Computed values

Formula, Case, Method, Remark, Result
third intermediate in the aqueous cleavage of the Si-N bond of Si(OH)3-NH2 (a cluster model of silicon nitride) by F⁻, "4 further explicit waters, etchant at 1 mol/L, associative path; at this point: adduct", ωB97M-V/SMD//B3LYP-D4, -, Wiberg bond index (WBI) for the Si-N bond to the departing group 0.38; intrinsic atomic orbital partial charge on the central silicon atom 1.86 e; IAO-derived partial atomic charge on the N being displaced -0.76 e; Si-F Wiberg bond order (new bond) 0.49
antiferroelectric PbZrO3, Au replacing Zr (Au_Zr), r2SCAN with HSE06 band edges, -, "E_ZPL (electron capture, initial charge -1) 2.28 eV; Franck-Condon shift dFC for capture of an electron by a center of charge -1 1.65 eV; mean phonon energy ħω for electron capture at q = -1 55 meV; classical barrier for electron capture by multiphonon emission at a center of charge -1 0.06 eV"
As diffusion along the Σ5 (210)[001] symmetric tilt grain boundary in fcc Cu, -, RPBE, the same calculation in r2SCAN missed its lab check; may depend on the cell's width, migration energy of the As–vacancy pair on Cu sites along [1-20] 0.64 eV
otherwise H-covered Si(110), "band of the Si-H stretch of SiH bonded to Ge and two Si (one mode per cell) at the reacting site before the step SiH2Cl2(g) → SiH2Cl* + Cl* (at two bonded surface atoms (bare Ge and bare Ge)), 1.3 nm² cell", PBEsol, "not checked against measurements; rough, from few k-points", in-plane IR intensity per cell (x + y) 77 km/mol